DFT results

| crystal | symmetry | system | functional | average DOS within approximately ±0.4 eV of the Fermi level [states/eV per atom] |
|---|---|---|---|---|
| CaN₂ | I4/mmm | - | DFT-PBEsol | 0.443 |
| YAgMg | P31m | Vac_{Y}× center, 27-atom cell | DFT-PBEsol | 0.817 |